First-principles data

FeSeO in P21/c, at 5 GPa; PBEsol+DMFT (remark: doubtful: the result may owe much to the strain of another method's geometry); largest persistent d-electron local moment in the paramagnet 0.090 μB
hexagonal CrMnB4 in P6/mmm; PBEsol+DMFT; largest persistent d-electron local moment in the paramagnet 1.514 μB; highest instantaneous on-site magnetic moment of the d electrons 2.297 μB
tetragonal AgTi2 in I4/mmm; PBEsol+DMFT; largest persistent d-electron local moment in the paramagnet 0.108 μB; highest instantaneous on-site magnetic moment of the d electrons 1.681 μB; ratio of the quasiparticle effective mass to the band mass 1.176
tetragonal CuCoTi in I4mm; PBEsol+DMFT; largest persistent d-electron local moment in the paramagnet 0.363 μB; highest instantaneous on-site magnetic moment of the d electrons 1.619 μB; ratio of the quasiparticle effective mass to the band mass 1.465
cubic tetracobalt nitride (Co4N) in Pm-3m; PBEsol+DMFT; largest persistent d-electron local moment in the paramagnet 1.705 μB; highest instantaneous on-site magnetic moment of the d electrons 1.906 μB
tetragonal CuZnPtFe in I-4m2; PBEsol+DMFT; largest persistent d-electron local moment in the paramagnet 2.401 μB; highest instantaneous on-site magnetic moment of the d electrons 2.621 μB
tetragonal Pt6FeCr in P4/mmm, (110)-plane biaxial strain: +0.8%; PBEsol+DMFT; largest persistent d-electron local moment in the paramagnet 3.654 μB; highest instantaneous on-site magnetic moment of the d electrons 3.869 μB
orthorhombic Cu2Ni2Ru in Imm2; PBEsol+DMFT; largest persistent d-electron local moment in the paramagnet 0.305 μB; highest instantaneous on-site magnetic moment of the d electrons 1.559 μB; ratio of the quasiparticle effective mass to the band mass 1.564
trigonal Ga2Co3Mn in P-3m1, uniaxial strain ∥ [1-100]: -1.2%; PBEsol+DMFT; largest persistent d-electron local moment in the paramagnet 3.351 μB; highest instantaneous on-site magnetic moment of the d electrons 3.549 μB
orthorhombic Ag3Ni2 in Immm, using the Ni2Cu3 cell parameters; PBEsol+DMFT; largest persistent d-electron local moment in the paramagnet 0.166 μB; highest instantaneous on-site magnetic moment of the d electrons 0.949 μB; ratio of the quasiparticle effective mass to the band mass 1.661
monoclinic Co2Fe3Mn in Pm; PBEsol+DMFT; largest persistent d-electron local moment in the paramagnet 2.304 μB; highest instantaneous on-site magnetic moment of the d electrons 2.887 μB
trigonal CrVN in P-31m; PBEsol+DMFT; largest persistent d-electron local moment in the paramagnet 0.563 μB; highest instantaneous on-site magnetic moment of the d electrons 2.081 μB; ratio of the quasiparticle effective mass to the band mass 1.526